DFT results

Sc substituting for Al at the asymmetric 35.4° grain boundary (1 -4 1)/(-11 -4 5) (Σ27) in L12 Al3Sc, areal antisite concentration of 1.88 nm⁻², lowest-energy geometry obtained by r2SCAN + Landauer transport (remark: this method missed its lab check on pure metals' clean boundaries) -> specific resistance 1.87 fΩ m², 1 − T̄ for electrons incident from the (1 -4 1) grain (T̄ = mean transmission probability) 52.1 %, 1 − T̄ for electrons incident from the (-11 -4 5) grain (T̄ = mean transmission probability) 51.1 %, area-normalized Landauer conductance 0.2763 ×10¹⁵ S/m²
the Mo-terminated A15 Mo3Si(001) / 2.8 O atoms per nm² / Mo2Si-terminated A15 Mo3Si(001) junction, listed from the bottom up, close-packed rows parallel by r2SCAN + Landauer transport (remark: this method missed its lab check on sharp joins of pure metals; an idealized interface) -> specific resistance 0.651 fΩ m², mean electron reflectance 34.4 %, area-normalized Landauer conductance 0.5282 ×10¹⁵ S/m²
Σ21 (4-21)[11-2] symmetric tilt grain boundary in bcc Ta by r2SCAN + Landauer transport (remark: this method missed its lab check) -> specific resistance 0.707 fΩ m², mean electron reflectance 55.1 %, area-normalized Landauer conductance 0.7796 ×10¹⁵ S/m²
50-degree asymmetric boundary joining the (1 2 -5) and (-1 1 -4) faces of two Os2Al3-type Ru2Al3 grains by PBEsol + Landauer transport (remark: the same calculation in r2SCAN missed its lab check on pure metals' clean boundaries; a form of nearly equal energy has another resistance; may not be converged) -> specific resistance 2.83 fΩ m², 1 − T̄ for electrons incident from the (1 2 -5) grain (T̄ = mean transmission probability) 57.8 %, 1 − T̄ for electrons incident from the (-1 1 -4) grain (T̄ = mean transmission probability) 57.0 %, area-normalized Landauer conductance 0.2033 ×10¹⁵ S/m²
the hcp Ru(0001) / about 15 Å of melt-quenched TaN / hcp Ru(0001) junction, the lowest in energy of 3 small samples, listed from the bottom up, close-packed rows parallel by r2SCAN + Landauer transport (remark: this method missed its lab check on sharp joins of pure metals; a learned potential made the glass) -> specific resistance 8.17 fΩ m², mean electron reflectance 93.3 %, area-normalized Landauer conductance 0.1141 ×10¹⁵ S/m²
asymmetric 48.6° grain boundary (2 -5 0)/(-14 -1 8) (Σ87) in fluorite CoSi2 by PBEsol + Landauer transport (remark: the same calculation in r2SCAN missed its lab check on pure metals' clean boundaries; without spin, though a magnetic state lies lower; may not be converged) -> specific resistance 2.62 fΩ m², 1 − T̄ for electrons incident from the (2 -5 0) grain (T̄ = mean transmission probability) 67.8 %, 1 − T̄ for electrons incident from the (-14 -1 8) grain (T̄ = mean transmission probability) 68.1 %, area-normalized Landauer conductance 0.2590 ×10¹⁵ S/m²
symmetric tilt boundary on the (30-31) plane of hcp ruthenium, rotation axis [1-210] by r2SCAN + Landauer transport (remark: this method missed its lab check; a lower structure may exist; may not be converged) -> specific resistance 0.698 fΩ m², mean electron reflectance 50.5 %, area-normalized Landauer conductance 0.7238 ×10¹⁵ S/m²
the Σ33 (441)[1-10] symmetric tilt grain boundary in CsCl-type NiAl by LAK + Landauer transport (remark: the same calculation in r2SCAN missed its lab check on pure metals' clean boundaries) -> specific resistance 0.556 fΩ m², mean electron reflectance 36.7 %, area-normalized Landauer conductance 0.6592 ×10¹⁵ S/m²
(110)_bcc//(111)_fcc Ta/Ir interphase boundary, stacking from bottom to top, 5:6 coincidence cell, strain ≤ 0.6%, close-packed rows rotated by 19° from one crystal to the next by LAK + Landauer transport (remark: the same calculation in r2SCAN missed its lab check; an idealized interface) -> specific resistance 0.846 fΩ m², mean electron reflectivity seen from the lower Ta 56.6 %, average reflection probability R for electrons incident from the upper Ir side 62.2 %, area-normalized Landauer conductance 0.7024 ×10¹⁵ S/m²
bcc Mo(110) / CrB-type HfAl(001) junction, bottom layer first, 12 lower to 5 upper surface cells, strain at most 2.6%, close-packed rows parallel by PBEsol + SOC + Landauer transport (remark: the same calculation in r2SCAN missed its lab check on sharp joins of pure metals; an idealized interface) -> specific resistance 2.90 fΩ m², mean electron reflectivity seen from the lower Mo 81.1 %, averaged electron reflection probability from the overlying HfAl side 45.6 %, area-normalized Landauer conductance 0.2184 ×10¹⁵ S/m²
the asymmetric 31° grain boundary (-1 1 -5)/(2 -1 4) in C54 TiSi2, with a the shortest axis and c the longest by PBEsol + Landauer transport (remark: the same calculation in r2SCAN missed its lab check on pure metals' clean boundaries) -> specific resistance 2.08 fΩ m², 1 − T̄ for electrons incident from the (-1 1 -5) grain (T̄ = mean transmission probability) 53.7 %, 1 − T̄ for electrons incident from the (2 -1 4) grain (T̄ = mean transmission probability) 56.4 %, area-normalized Landauer conductance 0.2644 ×10¹⁵ S/m²
the hcp Ru(0001) / 4 atomic planes of bcc Ta(110) / CsCl-type NiAl(110) junction, listed from the bottom up, matched at 15:12:8 surface cells, strained by up to 2.5%, each crystal's close-packed rows turned from the last one's by 4° then 4° by LAK + Landauer transport (remark: the same calculation in r2SCAN missed its lab check on sharp joins of pure metals; an idealized interface) -> specific resistance 2.20 fΩ m², mean electron reflectivity seen from the lower Ru 80.4 %, averaged electron reflection probability from the overlying NiAl side 67.3 %, area-normalized Landauer conductance 0.3356 ×10¹⁵ S/m²